Calculated properties

At the r2SCAN+rVV10 level, Hg2TcI8 (C2/m) shows an average net Bader charge per Hg atom of 0.44 e, an average net Bader charge per Tc atom of 1.00 e and an average net Bader charge per I atom of -0.23 e.